MgCd3SeTe3 (space group R3m), +3.6% shear deformation between [11-20] and [0001]
functional: r2SCAN
frequency of the lowest Γ-point optical mode (negative values denote imaginary frequencies): 23.72 cm^-1

Mg3Au2Cu (space group Cmmm)
functional: PET-OMat-S (machine-learned potential)
frequency of the lowest Γ-point optical mode (negative values denote imaginary frequencies): 40.81 cm^-1

CsK4CuO2Se (space group P4/mmm), ε_[001] = +0.75%, uniaxial
functional: r²SCAN+D3(BJ)-ATM
frequency of the lowest Γ-point optical mode (negative values denote imaginary frequencies): 52.43 cm^-1
average high-frequency dielectric constant: 3.206
long-wavelength refractive index n_∞ averaged over polarisation directions: 1.790

magnesium metastannate (MgSnO3) (space group P21/m)
functional: rVV10
frequency of the lowest Γ-point optical mode (negative values denote imaginary frequencies): 83.41 cm^-1

NbPt (space group Amm2), ε_[001] = +1%, uniaxial
functional: HSE06
frequency of the lowest Γ-point optical mode (negative values denote imaginary frequencies): 79.99 cm^-1

BaAl2Se4 (space group I422)
functional: r2SCAN
frequency of the lowest Γ-point optical mode (negative values denote imaginary frequencies): 35.08 cm^-1
directionally averaged lattice thermal conductivity κ_L at room temperature: 2.477 W/(m·K)
κ_lat ⊥ c at room temperature: 1.293 W/(m·K)
lattice thermal conductivity parallel to c (300 K): 4.847 W/(m·K)
average κ_L at room temperature (isotopically pure): 2.518 W/(m·K)

SnPtS2Se2 (space group C2/m)
functional: rVV10
frequency of the lowest Γ-point optical mode (negative values denote imaginary frequencies): 78.37 cm^-1

MgAuCu2 (space group I-4m2)
functional: PBEsol
frequency of the lowest Γ-point optical mode (negative values denote imaginary frequencies): 106.7 cm^-1
300 K lattice-scattering resistivity in the basal plane: 4.182 μΩ cm
phonon-limited resistivity along the c axis at room temperature: 3.721 μΩ cm
electron-phonon coupling constant λ: 0.217
300 K electron mean free path: 21.33 nm

Mg2SSe (space group R-3m), under 5 GPa
functional: r2SCAN
frequency of the lowest Γ-point optical mode (negative values denote imaginary frequencies): 159.0 cm^-1
directionally averaged lattice thermal conductivity κ_L at room temperature: 9.431 W/(m·K)
κ_lat ⊥ c at room temperature: 9.322 W/(m·K)
lattice thermal conductivity parallel to c (300 K): 9.648 W/(m·K)
average κ_L at room temperature (isotopically pure): 9.883 W/(m·K)

CsPbCO3F (space group P-6m2), biaxial ε_∥ = +0.5%, (0001) plane
functional: HSE06
frequency of the lowest Γ-point optical mode (negative values denote imaginary frequencies): -106.9 cm^-1

ScSnTe (space group P4/nmm)
functional: LDA
frequency of the lowest Γ-point optical mode (negative values denote imaginary frequencies): 38.64 cm^-1

In4NAs3 (space group R3m), -2.4% biaxial strain in the (0001) plane, other dimensions held
functional: PET-OMat-S (machine-learned potential)
frequency of the lowest Γ-point optical mode (negative values denote imaginary frequencies): 29.81 cm^-1

CaC2-type yttrium dicarbide
functional: HSE03
frequency of the lowest Γ-point optical mode (negative values denote imaginary frequencies): 331.0 cm^-1

K3RbGe2As4 (space group Cm)
functional: PBEsol
frequency of the lowest Γ-point optical mode (negative values denote imaginary frequencies): 56.31 cm^-1

SrAuAs (space group P63/mmc)
functional: HISS
frequency of the lowest Γ-point optical mode (negative values denote imaginary frequencies): 50.82 cm^-1

CsNa2H3 (space group Immm)
functional: r2SCAN
frequency of the lowest Γ-point optical mode (negative values denote imaginary frequencies): 79.62 cm^-1
average high-frequency dielectric constant: 2.948
long-wavelength refractive index n_∞ averaged over polarisation directions: 1.717

MgCuAl (space group Imma), at 20 GPa
functional: r2SCAN
frequency of the lowest Γ-point optical mode (negative values denote imaginary frequencies): 129.8 cm^-1

LiIO3 (space group P63)
functional: r2SCAN
frequency of the lowest Γ-point optical mode (negative values denote imaginary frequencies): 95.94 cm^-1
directionally averaged lattice thermal conductivity κ_L at room temperature: 2.239 W/(m·K)
κ_lat ⊥ c at room temperature: 2.181 W/(m·K)
lattice thermal conductivity parallel to c (300 K): 2.354 W/(m·K)
average κ_L at room temperature (isotopically pure): 2.244 W/(m·K)
lab value: thermal conductivity 0.65 W/(m K) (α, single crystal, along c), thermal conductivity 1.27 W/(m K) (α, single crystal, in the basal plane)

niobium(V) oxide (Nb2O5) (space group Pmmn)
functional: HSE06+D3(BJ)
frequency of the lowest Γ-point optical mode (negative values denote imaginary frequencies): 37.09 cm^-1

MgW2Si2 (space group P4/mbm)
functional: PET-OMat-S (machine-learned potential)
frequency of the lowest Γ-point optical mode (negative values denote imaginary frequencies): 110.2 cm^-1

HfSeH2 (space group Pmn21)
functional: PET-OMAD-S (machine-learned potential)
frequency of the lowest Γ-point optical mode (negative values denote imaginary frequencies): 101.6 cm^-1

Zn3Al (space group C2/m), biaxial ε_∥ = -1%, (010) plane
functional: PBEsol
frequency of the lowest Γ-point optical mode (negative values denote imaginary frequencies): 84.91 cm^-1

vanadium monosulfide (VS) (space group Pnma), +2.25% shear deformation between [001] and [100]
functional: PET-OMAD-S (machine-learned potential)
frequency of the lowest Γ-point optical mode (negative values denote imaginary frequencies): 147.1 cm^-1

PbSn4Te5 (space group R-3m)
functional: PET-OMat-S (machine-learned potential)
frequency of the lowest Γ-point optical mode (negative values denote imaginary frequencies): -27.21 cm^-1